Ga_As near the Al2O3/In0.5Ga0.5As(001) heterointerface on the cation-terminated face, cation-terminated In0.5Ga0.5As(001)/Al2O3, lower face, interface 2, 0.7 Å inside the In0.5Ga0.5As, 2 Ga + 2 In site coordination / TASK (remark: one site in one model; includes a wider rearrangement of the stack; the defect moves or rebonds away from this site; not converged with the cell's size; the same calculation in HSE06 missed its lab check) / (+2/0) charge transition level above the VBM of In0.5Ga0.5As: 0.27 eV